Simulation summary

MACE-MPA-0 (machine-learned potential) gives TiSiC2 (P3m1) a volume of 11.9 Å³ per atom.